Simulation summary

Formula & Space group & Case & Theory & Volume [Å³ per atom] \\
\hline
In$_2$GaAlS$_6$ & P$\bar{6}$m2 & under 0.5 GPa & PBE & 21.4 \\